Calculated properties

According to a mean-field microkinetic model on rev-vdW-DF2 (worse than guessing on published processes), thermal ALD of NiSi2 on Si-terminated NiSi2(111) from NiCp2, then SiH4 (doses: 10 Pa for 2 s then 100 Pa for 10 s, with 5 s purges) (remark: this model missed its lab check; growth from the precursor alone may be false; the model has no sink for the precursor's carbon, so any that stays limits growth; self-limited growth, off the film's composition, with solid SiC favoured; not yet steady) has a net areal density of Ni atoms added per cycle at 200 °C of 0.24 atoms/nm² and a net areal density of Si atoms added per cycle at 200 °C of 0.12 atoms/nm².